Simulation summary

Formula & Space group & Case & measured & Functional & Remark & Result \\
\hline
Al1 Nb1 O6 Sr2 & Fm$\bar{3}$m, No. 225 & - & - & HSE06+BSE & - & binding energy of the lowest direct exciton 0.756 eV; refractive index at 589 nm with excitons 2.203 \\
Ba1 Mg2 O3 & Immm, No. 71 & under biaxial strain of -2.25% in the (010) plane, other dimensions fixed & - & HSE06+BSE & - & binding energy of the lowest direct exciton 0.605 eV; refractive index at 589 nm with excitons 2.012 \\
ZrTiO4 & C2 & -3% biaxial strain in the (001) plane & ZrTiO4 (Pbcn): refractive index 2.2 (film, at 500 nm) & G0W0+BSE & - & binding energy of the lowest direct exciton 0.441 eV; energy of the lowest bright exciton 3.917 eV; refractive index at 589 nm with excitons 2.377 \\
Bi1 Br6 K1 Na2 & R3, No. 146 & - & - & HSE06+BSE & - & binding energy of the lowest direct exciton 1.375 eV; energy of the lowest bright exciton 3.217 eV; refractive index at 589 nm with excitons 2.114 \\
coesite (SiO2) & C2/c & - & refractive index 1.599 (coesite, monoclinic, at 589 nm); SiO2 (α-quartz, P3121): exciton binding energy 0.6 eV (single crystal, approximate, absorption edge minus first exciton peak) & HSE06+BSE & - & binding energy of the lowest direct exciton 1.016 eV; refractive index at 589 nm with excitons 1.644 \\
I6 K2 La1 Rb1 & R3, No. 146 & - & - & HSE06+BSE & doubtful & binding energy of the lowest direct exciton 1.629 eV; energy of the lowest bright exciton 3.177 eV; refractive index at 589 nm with excitons 1.956 \\
Li2 O1 & P4$_2$/mnm, No. 136 & uniaxial strain ε = -0.75% along [100] & unstrained Li2 O1 (Fm-3m): refractive index 1.64 (at 590 nm) & HSE06+BSE & - & binding energy of the lowest direct exciton 0.712 eV; energy of the lowest bright exciton 4.505 eV; refractive index at 589 nm with excitons 1.887 \\
ZrGeO4 & I-4m2 & on the lattice of ZrSnO4 & - & HSE06+BSE & - & binding energy of the lowest direct exciton 0.603 eV; energy of the lowest bright exciton 3.414 eV; refractive index at 589 nm with excitons 2.165 \\